Calculated properties

compound & space group & system & theory & remark & cleavage energy E$_{cl}$ [J/m^2] \\
\hline
AgO3Se & P2_1/m & sheet, 1L & r2SCAN+rVV10 & - & 0.6 \\
ordered InTe$_{0.5}$Se$_{0.5}$ & Cm & atomically thin sheet, 4 layers & rVV10 & - & 0.5 \\
BiSb$_2$GaTe$_6$ & Cm & atomically thin sheet, 3 layers & r2SCAN+D3(BJ) & - & 0.3 \\
SbSeCl & P2$_1$/m & atomically thin sheet, 3 layers & rVV10 & - & 0.3 \\
Zr$_2$Pt$_3$Se$_{10}$ & C2/m & atomically thin sheet, 2 layers & rVV10 & - & 0.5 \\
BiSbSe3 & Pmn21 & sheet, 1 layer & DFT-LDA & - & 0.4 \\
InSbGeTe$_4$ & R3m & atomically thin sheet, 1 layer & r2SCAN+rVV10 & - & 0.3 \\
ZrTi2Sn2Se10 & C2/m & sheet, 1 layer & rVV10 & - & 0.4 \\
NbVS$_5$ & P2$_1$/m & atomically thin sheet, 1 layer & r2SCAN+D3(BJ)-ATM & - & 0.3 \\
ordered MoSe$_{0.5}$Te$_{1.5}$ & P2/m & atomically thin sheet, 2 layers & r2SCAN+rVV10 & - & 0.4 \\
SnPt$_2$Se$_6$ & P$\bar{3}$1m & atomically thin sheet, 1 layer & optB88-vdW & - & 0.3 \\
SbSe$_2$ & P$\bar{3}$m1 & atomically thin sheet, 1 layer & r2SCAN+rVV10 & - & 0.3 \\
La2GeI2 & R-3m & sheet, 3 layers & r2SCAN+D3(BJ)-ATM & - & 0.2 \\
ordered Hf$_{0.75}$Ti$_{0.25}$S$_2$ & R$\bar{3}$m & atomically thin sheet, 1 layer & HSE06+D3 & - & 0.2 \\
HfSSe & Cm & sheet, 2 layers & rVV10 & - & 0.4 \\
ordered Sn$_{0.5}$Ge$_{0.5}$S$_{0.75}$Se$_{1.25}$ & Pm & atomically thin sheet, 2 layers & HSE06+D3 & - & 0.2 \\
ordered SnS$_{0.4}$Se$_{1.6}$ & C2/m & atomically thin sheet, 1 layer & r2SCAN+D3(BJ) & - & 0.3 \\
Hf$_2$Sn$_3$Se$_{10}$ & C2/m & atomically thin sheet, 2 layers & rVV10 & - & 0.4 \\
BSe & P-3m1 & sheet, 3 layers & rVV10 & - & 0.4 \\
Sc2BiSbTe6 & Pm & sheet, 2 layers & HSE06+D3 & - & 0.4 \\
CaMnCl6 & C2 & sheet, 1 layer & rVV10 & - & 0.2 \\
TiMo4S8Se2 & Cm & sheet, 2 layers & rVV10 & - & 0.5 \\
YClBr$_2$ & C2/m & atomically thin sheet, 1 layer & PET-OMat-S+D3(BJ) (machine-learned potential) & - & 0.1 \\
Zr$_2$TiS$_4$Se$_2$ & Cm & atomically thin sheet, 2 layers & r2SCAN+D3(BJ) & doubtful & 0.4 \\